- rhombohedral Mo1 N4 Ti2 Zr1 (space group R3m), at 4.5 GPa: PBE change in volume -1.559 %
- W2Mo2S3Se5 (space group P3m1), at 8 GPa: PBE+D3(BJ) change in volume -9.610 %
- tetragonal O6 Sn2 Ti1 Zr1 (space group P4mm), at 4 GPa: PBE change in volume -5.463 %
- tetragonal C3 Ge1 Pb4 (space group P-4m2), at 2 GPa: r²SCAN change in volume -2.612 %
- CdZnAsCl (space group R3m), at 2 GPa: PBEsol change in volume -5.257 %
- delta′-NbN (space group P6₃/mmc), at 15 GPa: PBE change in volume -4.231 %
- hexagonal Mo1 N2 Nb1 (space group P-6m2), at 7.5 GPa: PBEsol change in volume -2.010 %
- Pd2RuNiGe2 (space group P-6m2), at 2.5 GPa: PBEsol change in volume -1.204 %